First-principles data

1. the reaction MoCl5* → MoCl4* + Cl* on Mo(321) precovered with 7.2 CH3 per nm², 1.11 nm² cell: RPBE//rev-vdW-DF2 (remark: the layer rearranges into a higher form than its reference, and a lower one may exist; the search may have missed a lower arrangement of the layer; the clean surface's value is doubtful) energy of the transition state less that on the clean surface, both relative to the gas 5.76 eV
2. the reaction CH3CH2OH* → CH3CHOH* + H* on Ru(0001) precovered with 1.9 chd per nm², 1.59 nm² cell, chd: 1,3-cyclohexadiene: optB88-vdW//rev-vdW-DF2 (remark: the same calculation in rev-vdW-DF2 missed its lab check on clean surfaces' barriers; the clean surface's cell may differ in width) energy of the transition state less that on the clean surface, both relative to the gas 0.14 eV